AlBNSb (P3m1, no. 156) by DFT (PBEsol) -> atomic volume 14.4 Å³ per atom
tin bismuth selenide Sn5BiSe6 (C2/m, no. 12), (010) facet, 12.4 Å film by HSE06 hybrid DFT -> computed band gap 0.00 eV
Na2TiTeO6 (R-3), neutral Ti-on-Te antisite, 40-atom cell, from the pure elements by DFT (PBEsol) (remark: doubtful) -> formation enthalpy -3.12 eV
molybdenum telluride MoTe2 (P-6m2, no. 187) by rVV10 -> conduction-band effective mass 0.56 m0